Co2TiY2 in Immm, orthorhombic; r2SCAN; cobalt electric field gradient (Vzz) 1.73 ×10²¹ V/m²; cobalt electric field gradient (EFG) asymmetry parameter 0.35; magnitude of the Co quadrupole coupling constant 17.6 MHz; highest nuclear quadrupole resonance frequency of cobalt 3.73 MHz
Pt3MnSc2Si4 in P-4m2, tetragonal; r2SCAN; shortest Pt–Si bond length 2.35 Å; shortest Mn–Si bond length 2.47 Å; shortest Sc–Si bond length 2.90 Å